Computed values

## amorphous InGaZnO4 with a low mass density of 5.24 g cm⁻³, O atom (bonded to 2 In and 1 Zn; to 2 In and 2 Zn without the defect; 2.71 Å from the defect) at interstitial H (charge -1; as a hydroxyl; nearest metals Ga at 2.4 Å, Zn at 2.5 Å, Ga at 2.6 Å, Zn at 2.6 Å and Zn at 3.0 Å)
r²SCAN results
remark: not checked against measurements; a learned potential made the glass; metals trap two of the electrons, and in HSE06 such forms are almost never as stable as charge +1; includes a lasting rearrangement of the glass; without the cell's charged background, about 0.2 eV higher per unit of positive charge; with the core hole its sign may differ
initial-state ΔBE(O 1s) vs. the O mean in the defect-free film: -0.18 eV
initial-state ΔBE(O 1s) vs. the same atom without the defect: 0.11 eV

## amorphous multicomponent oxide with In, Ga and Zn cations in a mole ratio of 2:1:1, O atom (bonded to 1 In, 1 Ga and 2 Zn; to 1 In and 2 Zn without the defect; 3.73 Å from the defect) at interstitial H (charge -1; as H on metal; nearest metals In at 1.8 Å, Zn at 1.9 Å, Zn at 1.9 Å, Zn at 2.3 Å and Ga at 3.2 Å)
r²SCAN results
remark: not checked against measurements; a learned potential made the glass; usually not the lowest form at this charge; without the cell's charged background, about 0.2 eV higher per unit of positive charge; with the core hole its sign may differ
initial-state ΔBE(O 1s) vs. the O mean in the defect-free film: -0.48 eV
initial-state ΔBE(O 1s) vs. the same atom without the defect: 0.32 eV